Calculated properties

Crystal	Case	Functional	Remark	O 1s binding energy shift without final-state effects, relative to the O average in the defect-free film [eV]	Initial-state O 1s core-level binding energy shift relative to the same atom in the defect-free structure [eV]
low-density amorphous InGaZnO$_{4}$ (5.53 g/cm³)	O atom (bonded to 1 Ga and 3 Zn; 3.59 Å from the defect) at an O vacancy (charge +2; the missing O was bonded to 2 In and 1 Ga; nearest metals In at 2.1 Å, In at 2.5 Å, Ga at 2.6 Å, Ga at 3.2 Å and Zn at 3.6 Å)	r²SCAN	not checked against measurements; a learned potential made the glass; includes a lasting rearrangement of the glass; without the cell's charged background, about 0.2 eV higher per unit of positive charge; with the core hole its sign may differ	-0.29	0.00